| Compound | Symmetry | Case | Method | DFT-LDA bandgap Eg [eV] |
|---|---|---|---|---|
| Pb(OH)4 | Fdd2 | compare: mixture | LDA | 0.92 |